| formula | symmetry | system | theory | remark | result |
|---|---|---|---|---|---|
| Ti3P-type Ta3Si | - | (110) slab | RPBE | - | ΔE_H (RPBE) -0.81 eV |
| Y15Au16In | Fm-3m | non-spin-polarized | DFT (r2SCAN) | - | ΔH_f -0.90 eV atom⁻¹ |
| Cu2GeTeS2 | Cc | (110) slab | DFT (r2SCAN) | - | surface energy 0.40 J m⁻² |
| Pd4CuGa | Cmmm | - | DFT (r2SCAN) | - | atomic volume 14.1 Å³/atom |
| Nb3C2 | R-3m | - | DFT (r2SCAN) | - | ΔH_f -0.64 eV atom⁻¹ |
| KAg2TaSe4 | Ama2 | - | r²SCAN+rVV10, harmonic | - | min. optical phonon freq. at Γ (DFT-r2SCAN, neg. if imag.) 12 cm^-1; frequency of the top phonon branch at Γ at the r2SCAN level, ignoring LO-TO splitting 279 cm^-1; lowest cell-doubling phonon frequency (r2SCAN, negative if imaginary) -24 cm^-1; phonon ω_min (r2SCAN, negative if imaginary, else 0) -24 cm^-1; max. phonon freq. (r2SCAN) 284 cm^-1 |
| Mn24HfSi7O32F16 | Cm | - | r²SCAN+U | - | modulus of rigidity 39 GPa; E-modulus 106 GPa |
| Ca4Zn3Si | Pmm2 | - | DFT (PBEsol) | - | computed energy band gap 0.00 eV |
| Bi24V2O41 | P222 | F on O's site | derived from HSE06, and from the study of a defect (r²SCAN, against HSE06's band edges) | - | E_f(ionized donor, E_F = E_CBM) 1.82 eV |
| BaPd3Bi2 | C2/m | - | DFT (r2SCAN) | - | atomic volume 24.2 Å³/atom |
| Sc8SbSi7O28 | Cm | - | r²SCAN0 | the magnetic order is undecided | net magnetic moment μ 0.02 μB/atom |
| ScGaN2 | Pna21 | - | hybrid DFT (HSE06) | - | electron complexity factor (HSE06) 2.9; minimum eigenvalue of the electron effective mass tensor at the HSE06 level 0.75 m_e; effective mass m* of electrons along the axis of largest mass from the HSE06 hybrid functional 2.11 m_e; minimum same-k energy spacing from the lowest conduction band to the next near the conduction band minimum in HSE06 0.01 eV; assured HSE06 conduction-band complexity factor 2.7; assured electron density-of-states effective mass (HSE06) 1.97 m_e |